{"formula": "ordered Al₀.₂₅In₀.₇₅Sb", "sg": "P4̄3m, #215", "xc": "DFT (LDA)", "remark": "doubtful: it includes the strain energy of another functional's geometry", "mixing energy relative to AlSb and InSb in the F4̄3m structure [meV atom⁻¹]": 4.992}